Simulation summary

| Crystal | System | Functional | Remark | out-of-plane cation displacement relative to the anions at the slab centre (towards the positive face) [Å] |
|---|---|---|---|---|
| unsupported (101) nanosheet comprising 8 cationic layers of orthorhombic Pca21-HfO2 | bulk P along [001], HF surface density of 3 per 36 Å² on each of the two faces | r2SCAN+rVV10 | not checked against measurements; it may have no barrier to the lower form; only metastable | 0.065 |